DFT results

Within PBE+rVV10L, strontium calcium platinum oxide (SrCaPt3O8) in R3m, no. 160 is found to have a calculated band gap of 0.8 eV.